Compound & Symmetry & Case & Functional & Remark & Result \\
\hline
CsCuS4 & P212121 & - & r2SCAN+rVV10 & - & vibrational free energy at 50 K 35 meV per atom; vibrational free energy at 100 K 30 meV per atom; vibrational free energy at 200 K 9 meV per atom; vibrational free energy at 298 K -22 meV per atom; vibrational free energy at 600 K -159 meV per atom; vibrational free energy at 1000 K -399 meV per atom \\
Ho$_3$TaO$_7$ & C222$_1$ & - & DFT-r2SCAN & signs depend on the cell's orientation & linear electro-optic coefficient r$_{41}$ 0.72 pm/V; linear electro-optic coefficient r$_{63}$ -0.52 pm/V; linear electro-optic coefficient r$_{52}$ 0.07 pm/V \\
RbSb4F13 & I4/m & electrons & HSE06+SOC & - & (S²σ/τ)_max at room temperature 9.4 ×10¹⁰ W/(m K² s); (S²σ/τ)_max at T = 600 K 17 ×10¹⁰ W/(m K² s); (S²σ/τ)_max at T = 900 K 21 ×10¹⁰ W/(m K² s) \\
β-AgI & - & - & DFT-r2SCAN & signs depend on the cell's orientation & second-order NLO tensor element d$_{33}$ 3.58 pm/V; second-order NLO tensor element d$_{31}$ -2.39 pm/V \\